Calculated properties

TcTaSi (space group Pnma, No. 62) by r²SCAN -> K_0 238 GPa
Li2K5Te2 (space group P4/nmm, No. 129) by r²SCAN -> K_0 7 GPa
CaAl2O4 (space group P63mc) by r²SCAN -> K_0 48 GPa
SnCa3Br3 (space group Pm-3m, No. 221) by r²SCAN -> K_0 30 GPa